DFT results

formula  symmetry  theory  volume [Å³ per atom]
Sc2Hf3Co2  P-1  PBEsol  18.5